Computed values

amorphous Ga-Zn oxide (Ga:Zn = 1:1), O atom (bonded to 1 Ga and 3 Zn; 2.77 Å from the defect) at interstitial H (charge -1; as a hydroxyl; nearest metals Ga at 2.4 Å, Zn at 2.4 Å, Zn at 2.7 Å, Zn at 3.1 Å and Zn at 3.2 Å)
functional: HSE06 on r2SCAN geometries
remark: such values missed their lab check; a learned potential made the glass; metals trap two of the electrons, and in HSE06 such forms are almost never as stable as charge +1; includes a lasting rearrangement of the glass
C_Q (e²qQ/h) of ¹⁷O: 4.45 MHz

initially unpassivated TiN(100) with bromine adsorbed to an areal density of 16.8 atoms/nm², 0.71 nm² surface cell
functional: rev-vdW-DF2//r2SCAN+rVV10
remark: a rebuilt layer, which a real surface needn't reach; the slab may be too thin
work function: 5.35 eV
modification-induced work function change, ΔΦ: 2.16 eV

a free-standing (110) film of 6 cation layers cut from tetragonal (P42/nmc) Hf0.5Zr0.5O2, indexed on a 3.6 × 3.6 × 5.2 Å cell, Hf and Zr in alternate planes, with 2 H2O taken up on each face per 26 Å² cell
functional: r2SCAN+rVV10
remark: not checked against measurements; it may have no barrier to the lower form; sensitive to the arrangement of H; only metastable; the k-mesh can miss a band edge
E_vac − E_VBM averaged over both surfaces: 5.94 eV
mean electron affinity of the two faces: 1.08 eV
calculated band gap Eg (counting any surface states): 4.85 eV

solution-phase Si-Si bond oxidation of Si(OH)₃-SiH₃ (Si cluster model, oxidizer: H₂O₂, solvent: water), no further explicit waters, etchant at 1 mol/L, an alternative to the lowest path found, one-step oxidation
functional: r2SCAN-D4/SMD//B3LYP-D4
remark: this method missed its lab check; a closed shell was kept, though an open one is lower
ΔG‡(25 °C, largest rise from reactants or any earlier minimum): 84.8 kJ/mol

reaction Ru(cyclo[C(C(CH3)2)CHCHC(CH3)CHCH])* → Ru* + cyclo[C(C(CH3)2)CHCHC(CH3)CHCH]* on Ru(10-11)
functional: r2SCAN+rVV10//rev-vdW-DF2
remark: this method puts whole depositions too far uphill
reaction energy with each species adsorbed separately: -0.08 eV

2H-WSe₂, tantalum interstitial
functional: r2SCAN+rVV10 with HSE06 band edges
remark: a lower state may be missing; spin-orbit coupling matters here, and is left out; less sure for a partly filled d or f shell
charge-state transition level (2+/0) referenced to the VBM: 1.03 eV
charge-state transition level (2+/0) under the CBM: 0.47 eV

LuOs2 (P63/mmc)
functional: RPBE
remark: not checked against measurements
ρ₀λ product along a (constant mean free path approximation): 16.4 ×10⁻¹⁶ Ω m²
ρ₀λ product along c (constant mean free path approximation): 6.35 ×10⁻¹⁶ Ω m²
orientation-averaged ρ₀λ figure of merit in the constant-mean-free-path approximation: 10.7 ×10⁻¹⁶ Ω m²

alpha-quartz SiO2 (P3221), C on Si's site next to Ga on Si's site, charge -1, C1 symmetry, local vibrational mode: the 4th highest of 5, in a phonon gap
functional: r²SCAN
remark: its lab check passed, but had no case like this
harmonic wavenumber ν̃: 927 cm⁻¹
harmonic wavenumber ν̃ with the defect's carbon-12 atom replaced by carbon-13: 921 cm⁻¹

Si(100)-(2×1), with one NH2 and one H on each dimer, and every NH2 on the same side of the row, band of the Si-H stretch of SiH bonded to three Si (one mode per cell) at the reacting site before the step N-H* + SiMe3(NMe2) → N-SiMe3* + HNMe2, 1.2 nm² cell
functional: GGA-PBEsol
band position (harmonic approximation): 2062 cm⁻¹

1L-Ga₂Se₃ (α-In₂Se₃ type), +1% equibiaxial strain, relaxation seeded with a polar structure, top/bottom metal coordination 6/4
functional: r2SCAN+rVV10
remark: not checked against measurements
valence-band maximum (VBM) aligned to the vacuum above the slab (at a fraction 0.33 of the Γ→M line): -6.442 eV
E_CBM at Γ w.r.t. the vacuum above the top surface: -5.054 eV

beta-Si₃N₄, complex of germanium replacing silicon and a missing nitrogen atom, charge 0, spin 1/2, on the N site with 3 Si at a mean 1.73 Å, about Cs symmetry, nucleus: N with 3 Si at 1.72 to 1.73 Å, 1.72 Å from the atom with the most spin, mean of 2 alike
functional: DD-PBE0 on HSE06 geometries
isotropic ¹⁴N hfcc: 13.7 MHz
axial part b of the ¹⁴N hyperfine interaction (A∥ = a_iso + 2b): 2.26 MHz
e²Qq/h (¹⁴N): -2.30 MHz
local spin population from Voronoi analysis: 0.044 electrons

amorphous InGaZnO4 of low density (5.53 g/cm³), O atom (bonded to 2 In and 1 Ga; 3.27 Å from the defect) at an O vacancy holding one H (charge -1; as H on metal; the missing O was bonded to 1 In, 1 Ga and 2 Zn; nearest metals Ga at 1.9 Å, Zn at 2.0 Å, In at 2.2 Å, Zn at 2.7 Å and Ga at 3.5 Å)
functional: r²SCAN
remark: such values missed their lab check; a learned potential made the glass; it may ionize in a larger cell; metals trap two of the electrons, and in HSE06 such forms are almost never as stable as charge +1
C_Q (e²qQ/h) of ¹⁷O: 4.68 MHz
EFG asymmetry parameter η: 0.34

(001) SnF₄ surface, reaction Sn* + 4 F* + HNMe2(g) → Sn vacancy + SnF3(NMe2)(g) + HF(g) at a top Sn atom (originally bonded to 6 F), 1.65 nm² surface cell
functional: RPBE//r2SCAN+rVV10
remark: r2SCAN+rVV10 missed its lab check on which materials etch
energy change of the overall reaction per etched atom: 1.86 eV

interstitial H near the interface of Al2O3 on 4H-SiC(0001), 1.2 Å into the amorphous Al2O3 from interface 1, the Si face, (0001), of 4H-SiC against Al2O3, bonded to 1 O at charge +1, bonded to 2 Al at charge -1
functional: HISS
remark: one site in one model; the glass itself may hold the carrier; includes a wider rearrangement of the stack; its depth differs with its charge; the same calculation in HSE06 missed its lab check
thermodynamic transition level ε(+1/-1) relative to the 4H-SiC valence band maximum: 2.89 eV

initially bare Pt(110), after adsorbing 18.4 Cl per nm², removal of one surface atom as PtCl4(g), 0.87 nm² cell
functional: RPBE//r2SCAN+rVV10
remark: not checked against measurements; a rebuilt layer, which a real surface needn't reach; an upper bound
lowest removal energy found among the sites, with any ligands supplied by the surface: 1.90 eV

bare Cu(111) versus methylated amorphous SiO₂ (a model of SiOCH), with 2.8 Si-CH₃ and 1.4 OH per nm², initial uptake of (cyclopentadienyl)trimethoxohafnium with no inhibitor, under 10 Pa of precursor
functional: transition-state theory on optB88-vdW//r2SCAN+rVV10 (no better than guessing on published processes)
remark: r2SCAN+rVV10 missed its lab check on sticking probabilities; first steps on ideal surfaces, not a film's selectivity; one patch of a glass that a learned potential made; the limits are for a further step that takes 1 s or no time; the slab may have a lower form; this approach missed its lab check on selectivity
log10 uptake-rate ratio, Cu(111) over SiOCH, at 150 °C (lower bound): -6.0
log10 uptake-rate ratio, Cu(111) over SiOCH, at 250 °C (lower bound): -8.6
log10 uptake-rate ratio, Cu(111) over SiOCH, at 350 °C (lower bound): -9.9
upper limit of log10 of the uptake rate on Cu(111) over that on SiOCH at 150 °C: -4.4
upper limit of log10 of the uptake rate on Cu(111) over that on SiOCH at 250 °C: -5.0
upper limit of log10 of the uptake rate on Cu(111) over that on SiOCH at 350 °C: -4.9

gaseous Ru(iPrCp)2, name: bis(isopropylcyclopentadienyl)ruthenium
functional: ωB97X-D3(BJ)
ZPVE: 9.298 eV

gas-phase dissociation SiBr(OMe)3 → Si(OMe)3 + Br
functional: B2GP-PLYP-D3(BJ)//ωB97X-D3(BJ)
remark: not checked against measurements
D_0: 4.38 eV

a 5-layer stack of BN in Ab Ca Bc Cb Bc stacking, sites lettered from the bottom, anions in capitals
functional: r2SCAN+rVV10
remark: not checked against measurements
CBM at M vs. vacuum (top surface): -1.293 eV
fraction of the CBM probability density in layer 1 from the bottom: 28 %
fraction of the CBM probability density in layer 2 from the bottom: 34 %
fraction of the CBM probability density in layer 3 from the bottom: 25 %
fraction of the CBM probability density in layer 4 from the bottom: 11 %
fraction of the CBM probability density in layer 5 from the bottom: 2 %

CH₂CHCHCH₂ on Mo(110)
functional: RPBE//rev-vdW-DF2
remark: the same calculation in rev-vdW-DF2 missed its lab check
adsorption energy ΔE_ads (exothermic negative): -1.49 eV
formation energy with CH₄(g) and H₂(g) as reference states: 3.58 eV

pristine W(110), reaction [I]* + HfCl4 → Cl* + [I]HfCl3 at a full inhibitor layer of iodoethane (bound by EtI → C2H4* + I* + ½ H2; 2.7 per nm²), surface cell area 1.48 nm², p = 10 Pa
functional: transition-state theory on rev-vdW-DF2//r2SCAN+rVV10
remark: not checked against measurements; no saddle was found; the products lie above the transition state; with estimated vibrations
lg of the reactive collision probability at the surface at 250 °C: -7.6

Ge/Ti co-doped tetragonal ZrO₂ (P42/nmc) with 3.12% Ge and 3.12% Ti on the cation sites, σ = 0, single SQS configuration, Zr₃₀GeTiO₆₄
functional: HSE
remark: not checked against measurements; the cell is held, and may deform if free
mean high-frequency relative permittivity: 4.72

interstitial B at the MoSi₂(110)/TaN(0001) coincidence interface (tetragonal MoSi₂, Ta-terminated WC-type TaN), optimal segregation site, A = 0.71 nm² per solute, coincidence lattice of 4:9 surface meshes, azimuthal rotation 0.1°, TaN strained by 2.8% and 2.5%
functional: r²SCAN
remark: an idealized interface, with no sites tried inside the TaN
nearest Si neighbour distance from the B solute: 1.91 angstrom
nearest Ta neighbour distance from the B solute: 2.19 angstrom
nearest Mo neighbour distance from the B solute: 2.39 angstrom
q_Bader of the B solute: -2.16 e
V_Vor(B solute): 9.9 Å3

HfO₂ (P2₁/c, #14), baddeleyite phase, a < b < c, β = 100°, uniaxial compression along [010], all other stress components relaxed
functional: r²SCAN
remark: not checked against measurements; approximate; only a few wavevectors were tested
elastic-instability-limited theoretical strength (true stress): 26.9 GPa
compressive ε_eng at instability onset: 9.9 %